Calculated properties

We ran r2SCAN on HSE06 geometries on a defect pair of Ca substituting for Zr and Cl substituting for O in monoclinic ZrO2 (space group No. 14) (q = -2, S = 1/2, 3-fold coordinated O site with a mean Zr–O distance of 2.09 Å, approximate C1 symmetry) and found that its net spin on all the Ca atoms is 0.00 electrons, its net spin on all the Cl atoms is 0.01 electrons, its net spin on all the O atoms is 0.28 electrons and its net spin on all the Zr atoms is 0.71 electrons.
We ran HSE06 hybrid DFT on a defect pair of Ca substituting for Ga and Ge substituting for Ga in wurtzite GaN (space group No. 186) (q = +1, S = 1/2, approximately C1 symmetry) and found that its net spin on all the Ca atoms is 0.04 electrons, its net spin on all the Ga atoms is -0.02 electrons, its net spin on all the Ge atoms is 0.00 electrons and its net spin on all the N atoms is 0.98 electrons.
We ran PBEsol on HSE06 geometries on a defect pair of Ca substituting for Ga and Zr substituting for Ga in monoclinic Ga2O3 (defect charge +1, S = 1/2, Ga positions (6 × O, d_avg = 2.00 Å) and (6 × O, d_avg = 2.00 Å), ~C1 point symmetry) and found that its net spin on all the Ca atoms is 0.00 electrons, its net spin on all the Ga atoms is -0.01 electrons, its net spin on all the O atoms is 1.02 electrons and its net spin on all the Zr atoms is 0.00 electrons.